Simulation summary

Q: What does DFT-PBE give for δ′-niobium(III) nitride in P6_3/mmc, No. 194 (ε_biax = +2% in the (0001) plane, all other strains zero)?
A: The D(E) averaged from about 0.2 eV below to about 0.2 eV above EF is 0.220 states/eV per atom, the mean magnitude of the group velocity on the Fermi surface is 4.686 10⁵ m/s, the elastic strain energy is 20.27 meV per atom and the average of the two in-plane principal stresses (tension taken as positive) is 14.20 GPa.

Q: What does HSE06+D3(BJ) give for wurtzite GaN in P63mc?
A: The calculated Eg (direct) is 3.241 eV.
Experimentally, GaN (P63mc) has a band gap of 3.4 eV (bulk).